Simulation summary

atomic F on the Si-terminated hexagonal MoSi2(10-11) surface, the most weakly bound atom of an adsorbed layer of 5.6 F atoms/nm² (4 per cell), with the others left on the surface, most stable site
functional: rev-vdW-DF2
lowest of three vibrational eigenfrequencies with only the F atom free to move: 142 cm-1
ν_mid(F) (middle of 3 modes, fixed host): 185 cm-1
highest of three vibrational eigenfrequencies with only the F atom free to move: 641 cm-1